* gas-phase reaction Hacac → CH3CCC(CH3)O + H2O, Hacac: acetylacetone (enol): transition-state theory on r²SCAN-D4//PBE0-D3(BJ) with Lindemann falloff (remark: the same calculation in ωB97M-V missed its lab check on main-group rates) base-10 logarithm of the reaction rate constant in s⁻¹ at 300 °C in N₂ at 100 Pa -20.0
* 4H-SiC, As–O complex (As_Si–Oᵢ), polytype 4H, total charge Q = -1, local symmetry Cs: PBEsol at r²SCAN's lattice average distance between the defect O atom and 3 neighboring Si atoms 1.745 Å
* W(110)/amorphous Al₂O₃/W(110) stack, Al atom (bonded to 3 O at 1.87 to 1.97 Å and 3 W at 2.62 to 3.05 Å; 2.2 Å into the amorphous Al2O3 from the electrode's outer plane) in a stack: PBEsol ΔSCF on r²SCAN geometries (remark: atoms' shifts narrowly missed their lab check; one small model of the interface; the stack has a lower, rebuilt form; the shift's zero is unsure by a few tenths of an eV; the frozen core made Al's shifts 12% off in test molecules) ΔBE(Al 2p) vs. the mean in amorphous Al₂O₃ at 3–5.5 Å from the metal -1.16 eV, initial-state Al 2p core-level BE shift (zero at the mean line 3–5.5 Å from the metal in amorphous Al₂O₃) -0.20 eV, final-state contribution to the Al 2p core-level shift relative to the mean line in amorphous Al₂O₃ 3 to 5.5 Å from the metal -0.96 eV
* hydroxylated monoclinic ZrO₂(1̄11) with 4.5 bridging OH/nm², reaction O-Zr(C5H5)(NMe2)2* + O3 → O-Zr(NMe2)2(C5H5O3)* (oxidant's insertion; following O-H* + ZrCp(NMe2)3 → O-Zr(C5H5)(NMe2)2* + HNMe2; the grafted Zr is bonded to two O of the surface), 1.33 nm² simulation cell: r²SCAN+rVV10 (remark: not checked against measurements) reaction energy from separated reactants to product -1.16 eV
* clean (0001) surface of ruthenium, N atom (in C6H18HfN3; bonded to 2 C and Hf, and to Ru of the surface; one of 2 alike) of the adsorbed product of the step Hf(NMe2)4 → Hf(NMe2)3* + NMe2*, adsorbed at an areal density of 0.99/nm²: r²SCAN on r²SCAN+rVV10 geometries (remark: the product may have lower forms) initial-state Bader charge of N (no core hole) -1.24 e, atoms-in-molecules (AIM) charge on N with the core vacancy present and its charge counted -1.20 e, Bader electrons gained by the adsorbate upon core-hole creation (overestimates the charge transfer) 0.68
* gaseous W(NtBu)2⁺, doublet, cation of: bis(tert-butylimido)tungsten: ωB97X-D3(BJ) W–N interatomic distance (central atom to ligand) 1.713 Å, angle between two W–N bonds 110 degrees
* Mg-doped polar orthorhombic ZrO₂ (Pca2₁) with Mg on 3.12% of cation sites and charge-compensating vacancies on 1.56% of O sites, (111) film, equibiaxial strain -2%, one SQS realization, cell contents Zr₃₁MgO₆₃: LDA (remark: not checked against measurements) εr^S (static, mean) 23.8, out-of-plane static relative permittivity of the film, strain-clamped 25.1, one third of the trace of the optical dielectric tensor 5.41, clamped static relative permittivity along a (long axis) 20.0, constant-strain static dielectric constant, b-axis component 24.6, low-frequency dielectric constant along [001], the polar axis, at constant strain 26.9
* gaseous GaOI⁻, doublet, anion of: iodooxogallium: ωB97X-D3(BJ) net Hirshfeld charge on the Ga atom 0.07 e, net Hirshfeld charge on the O atom -0.64 e, net Hirshfeld charge on the I atom -0.43 e, Hirshfeld atomic spin population of gallium 0.52, Hirshfeld atomic spin population of oxygen 0.28, Hirshfeld atomic spin population of iodine 0.20
* bare amorphous HfO₂ substrate, reaction BuSH → SBu* + H* (by S-H scission; BuSH = butanethiol), at a gas pressure of 10 Pa, in a 1.19 nm² simulation cell: transition-state theory on optB88-vdW//r²SCAN+rVV10 (remark: r2SCAN+rVV10 missed its lab check on sticking probabilities; no saddle was found; one patch of a glass that a learned potential made) log10 of the site-normalised forward rate (s⁻¹) at 250 °C, reverse step neglected 4.4
* MgO (space group Fm-3m), interstitial H next to interstitial H, charge -1, spin 1/2, about D2h symmetry: HSE06 (remark: this charge is never the stable one) total spin-up minus spin-down population of the H atoms 0.66 electrons, total spin-up minus spin-down population of the Mg atoms 0.07 electrons, total spin-up minus spin-down population of the O atoms 0.26 electrons
* initially bare Si(100), with buckled dimers (p(2×2)), after adsorbing 1.7 Cl per nm², reaction 1/2 Cl2(g) → Cl(surface), 1.18 nm² cell: r²SCAN+rVV10 (remark: this method missed its lab check on metals) average ΔE of reaction over the coverage range from zero to the present coverage -2.83 eV
* amorphous GaZnO_x (Ga/Zn = 1/5), O atom (bonded to 1 Ga and 3 Zn; 2.95 Å from the defect) at an O vacancy (charge 0; the missing O was bonded to 2 Ga and 1 Zn; nearest metals Ga at 1.4 Å, Ga at 1.6 Å, Zn at 1.7 Å, Zn at 3.3 Å and Zn at 3.4 Å): r²SCAN (remark: such values missed their lab check; a learned potential made the glass) ¹⁷O C_Q -3.21 MHz, quadrupolar asymmetry 0.60